Computed values

formula  space group  functional  result
AgAsH4S4  C2  r2SCAN  mass density 2.85 g/cc; signed distance to the hull of all other phases (positive above) 65 meV per atom; cohesive energy 2.80 eV per atom
RbSrBi  P6_3/mmc  HSE06  calculated minimum direct energy gap 0.30 eV
CsZr2O3N  P-1  r2SCAN+rVV10  ΔHf -2.8 eV per atom
BaHg2F6  P-6  DD-r2SCANH with spin-orbit coupling  calculated electronic band gap 5.5 eV
PbF4  I41/amd  r2SCAN+rVV10  calculated minimum direct energy gap 2.28 eV
CdCoVO4  Imma  r2SCAN  ΔHf -1.8 eV per atom
Ni3O3(OH)  C2/m  r2SCAN+U  mass density 5.57 g/cc; signed distance to the hull of all other phases (positive above) 93 meV per atom
CsClO4 (caesium perchlorate)  P2_1/m  r2SCAN+rVV10  magnetic moment per atom 0.0 Bohr magnetons per atom
Ta3Mn3BP2  P-62m  the learned potential PET-OMATPES, at its own relaxed structure and not DFT's  equilibrium volume predicted by a machine-learned interatomic potential 12.58 A^3/atom; MLFF-predicted E_form after MLFF relaxation -0.689 eV per atom; energy relative to competing phases from a machine-learning potential at its own optimized geometries 47 meV per atom
FeVO4 (iron(III) vanadate)  C222_1  a test of r2SCAN+U's magnetic order (no splitting calculated)  HSE06-calculated average altermagnetic (AM) splitting of opposite-spin bands 0.000 eV
LiLuO2  Pnma  HSE06  ΔHf -3.0 eV per atom
Cs6KO2Br  P-6m2  r2SCAN  magnetic moment per atom 0.0 Bohr magnetons per atom